First-principles data

chromium (#225)
functional: DFT-PBEsol
remark: doubtful
structural energy difference ΔE relative to the bcc phase: 410.9 meV atom⁻¹

Ba (I4/mmm)
functional: AM05
remark: doubtful: it includes the strain energy of another functional's geometry
structural energy difference ΔE relative to the bcc phase: -4.39 meV atom⁻¹

hcp cobalt
functional: DFT (LDA)
remark: doubtful: it includes the strain energy of another functional's geometry
structural energy difference ΔE relative to the bcc phase: -147.8 meV atom⁻¹

Ta (Fm-3m)
functional: MACE-MPA-0 (machine-learned potential)
structural energy difference ΔE relative to the bcc phase: 259.9 meV atom⁻¹

fcc molybdenum
functional: DFT-PBEsol
remark: doubtful: it includes the strain energy of another functional's geometry
structural energy difference ΔE relative to the bcc phase: 465.9 meV atom⁻¹

face-centered cubic zirconium
functional: SCAN
remark: doubtful: it includes the strain energy of another functional's geometry
structural energy difference ΔE relative to the bcc phase: -47.88 meV atom⁻¹

beryllium (#194)
functional: r2SCAN+D3(BJ)
remark: doubtful: it includes the strain energy of another functional's geometry
structural energy difference ΔE relative to the bcc phase: -99.25 meV atom⁻¹

silver (#166)
functional: EAM (force field)
structural energy difference ΔE relative to the bcc phase: -36.59 meV atom⁻¹